According to r²SCAN, Ga$_{\mathrm{Ir}}$ in IrAl$_3$ (space group P6$_3$/mmc) (12.5% Ga) (remark: doubtful) has a D(E) averaged from about 0.4 eV below to about 0.4 eV above E$_F$ of 0.253 states/eV per atom.

At the SevenNet-l3i5 (machine-learned potential) level, Zr$_{\mathrm{Ti}}$ in TiNi$_2$Te$_3$ (space group P2$_1$/m) (1 in 4) (remark: doubtful: it includes the strain energy of another functional's geometry) shows a ΔE$_{sub}$ of -0.33 eV.